Computed values

Crystal & System & Functional & Remark & Result \\
\hline
Ru(0001) surface with a 1/4 ML p(2×2) oxygen adlayer in hcp hollow sites & F atom (in C4F5; bonded to C; F-C 1.31 Å) of reacted hexafluorobutadiene (split into F (on Ru) and C4F5 (on O and Ru)), coverage 0.99 per nm² & RPBE ΔSCF on r²SCAN+rVV10 geometries & its lab check passed, but had no case like this; other products may be lower & F 1s core-level binding energy relative to E$_{F}$ (calibrated against one experimental peak) 686.69 eV \\
neutral V atom interacting with a neutral As atom in vacuum & lowest electronic state found & scalar-relativistic r²SCAN & - & HOMO energy at 0.6 Å -4.77 eV; HOMO energy at 0.7 Å -4.83 eV; HOMO energy at 0.8 Å -4.68 eV; HOMO energy at 0.9 Å -3.12 eV; HOMO energy at 1 Å -3.69 eV; HOMO energy at 1.1 Å -3.32 eV \\
clean Si-Co-Si trilayer-terminated CoSi$_{2}$(111) & surface Si atom (bonded to 3 Co and 2 Si, and to F of the adsorbate; 0.2 Å below the adsorbate-free surface's top heavy atom) beside reacted SF4 (split into FS (on Co and Si) and 3 × F (on Si)), coverage 0.91 per nm² & r²SCAN+rVV10 & other products may be lower & shortest Si–Co bond 2.32 Å; d$_{max}$(Si–Co) 2.41 Å; silicon–silicon bond length 2.49 Å; r(Si_surf–F_ads) 1.60 Å \\
zircon-type hafnium silicate & hydrogen-vacancy pair (H$_{i}$–V$_{Hf}$), charge -3, atom: Si with 4 O at 1.58 to 1.66 Å, 2.8 Å from the defect & r²SCAN ΔSCF & such values missed their lab check; the frozen core may make Si's shifts 10 to 20% too large & Si 2p core-level binding energy shift from the defect-free crystal -1.37 eV; Si 2p BE shift due to initial-state effects, relative to the perfect lattice -1.38 eV; screening contribution to the Si 2p binding-energy shift with respect to the pristine crystal 0.01 eV \\
InGaZnO$_{4}$ with an amorphous structure & O atom (bonded to 2 In and 2 Zn; 3.32 Å from the defect) at interstitial H (charge -1; as a hydroxyl; nearest metals Ga at 2.5 Å, Ga at 2.5 Å, Ga at 2.8 Å, Ga at 2.9 Å and In at 3.0 Å) & r²SCAN & such values missed their lab check; a learned potential made the glass; metals trap two of the electrons, and in HSE06 such forms are almost never as stable as charge +1; includes a lasting rearrangement of the glass & ¹⁷O quadrupole coupling constant (C_Q) 2.16 MHz; electric field gradient asymmetry parameter 0.80 \\
Ru in place of one Co atom 0.9 Å below the Co/Si-terminated CoSi(100) surface & - & r²SCAN+rVV10 on rescaled rev-vdW-DF2 geometries & the same calculation in rev-vdW-DF2 missed its lab check on pure metals; the slab may have a lower magnetic state; the clean slab may be magnetic & formation energy of substitutional Ru on the Co site, referenced to solid Ru and ferromagnetic solid Co -0.25 eV \\
gaseous SnH3I⁻ & doublet, anion of: trihydridoiodotin & ωB97X-D3(BJ) & - & maximum Hirshfeld atomic spin population for H 0.13; Hirshfeld spin population on the I atom 0.27 \\
individual Pd atom on a free-standing 1H-MoTe$_{2}$ monolayer in which O occupies one Te site of the upper Te plane & at the transition state for passing through & r²SCAN+rVV10 & - & minimum Pd–Te distance 2.52 Å; sheet deformation energy 3.57 eV \\
freestanding (100)-oriented tetragonal ZrO$_{2}$ (P42/nmc) thin film with a thickness of 8 cation layers & indexed on a 3.6 × 3.6 × 5.2 Å cell, with 3 × (O replaced by 2 F) on each face per 37 Å² cell & one-shot HSE06 on r²SCAN+rVV10 orbitals and geometries & not checked against measurements; it may have no barrier to the lower form; only metastable; the k-mesh can miss a band edge & higher of the two faces' vacuum levels minus the valence band edge energy 10.48 eV; ionisation energy I measured to the lower of the slab's two vacuum levels 10.36 eV; E$_{EA}$ on the high-vacuum-level side of the film 4.85 eV; electron affinity (EA) on the lower-vacuum-level side 4.72 eV; theoretical bandgap energy (counting any surface states) 5.63 eV \\
δ-phase ZnCl$_{2}$(100) & ligand transfer Cl* + H(Me2amd) → Me2amd* + HCl (Me2amd = N,N'-dimethylacetamidinate), which hands Me2amd to a top Zn atom (originally bonded to 4 Cl), 1.82 nm² cell & RPBE//r²SCAN+rVV10 & r2SCAN+rVV10 missed its lab check on barriers; a lower path may exist; no saddle was found; other bonds change too; the product has a lower form & forward activation barrier starting from the adsorbed reactant 1.55 eV \\
gas-phase reaction Mg(NEt2)2 → Mg(NEt2) + NEt2 & - & ωB97M(2)//PBE0-D3(BJ) & not checked against measurements & ΔH$_{diss}$(298 K) of the bond 293.8 kJ/mol \\
adsorbed CO$_{2}$ on W(110) & - & detailed balance with unit sticking on RPBE//rev-vdW-DF2 & the same calculation in rev-vdW-DF2 missed its lab check on binding energies & log₁₀ of the desorption rate coefficient in s⁻¹ at 200 °C 9.2; log₁₀ of the desorption rate coefficient in s⁻¹ at 300 °C 10.4; log₁₀ of the desorption rate coefficient in s⁻¹ at 400 °C 11.3 \\
second transition structure along the aqueous pathway for H$_{3}$PO$_{4}$-facilitated Si–N scission by water in silicon nitride modeled as a Si(OH)$_{3}$-NH$_{2}$ cluster & 3 further explicit waters, etchant at 1 mol/L, associative path; at this point: H transfer & ωB97M-V/SMD//B3LYP-D4 & - & Wiberg bond index of the Si–N bond to the leaving group 0.44; q$_{IAO}$(central Si) 1.86 e; leaving-nitrogen IAO charge -0.76 e \\
Cl(ad) layer on Sc/Si-terminated ScSi(010) (cell edges c < a < b) & 1.16 nm² cell & RPBE//rev-vdW-DF2 & not checked against measurements; the surface itself rearranges; the program warned about an electronic state & average formation energy per adsorbate at a coverage of 8.6 nm⁻², relative to gas-phase Cl$_{2}$ -2.36 eV; average formation energy per adsorbate at a coverage of 10.3 nm⁻², relative to gas-phase Cl$_{2}$ -2.07 eV \\
Mo(110), with half a layer of O in threefold hollows (2×1) & C atom (in C9H17N2Zr; bonded to H, 2 C and Zr; one of 5 alike) of reacted ZrCp(NMe2)3 (split into C9H17N2Zr (on Mo and O) and C2H6N (on Mo)), coverage 0.89 per nm² & PBEsol ΔSCF on r²SCAN+rVV10 geometries & not checked against measurements; other products may be lower & core-level C 1s binding-energy shift (relative to C bonded to H, 2 C and Zr in gaseous ZrCp(NMe2)3, after adding the adsorbate-free surface's work function) 0.19 eV \\
the reaction 1/2 [RhCl(PF3)2]2(g) + 1/2 chd(g) → Rh(s) + 1/2 C6H6(g) + 2 PF3(g) + HCl(g) & chd: 1,3-cyclohexadiene & optB88-vdW//rev-vdW-DF2 & this method missed its lab check, putting depositions too far uphill & ΔE$_{rxn}$ (electronic) 1.02 eV; reaction free energy at 200 °C with each gas at 1 bar -1.03 eV; reaction free energy at 300 °C with each gas at 1 bar -1.40 eV; reaction free energy at 400 °C with each gas at 1 bar -1.77 eV \\